Simulation summary

Crystal  Space group  Case  Method  Atomic volume [Å3/atom]
Ca2ZnSn  P4/mmm  -  r²SCAN  26.5
SiSbSe3  R-3  -  r2SCAN+D3(BJ)  26.4
Mg2CdHgTe4  P3m1  -1% (0001) biaxial strain  GGA-PBEsol  33.5
SiGe  R-3m  -0.75% (0001) biaxial strain  r²SCAN  21.1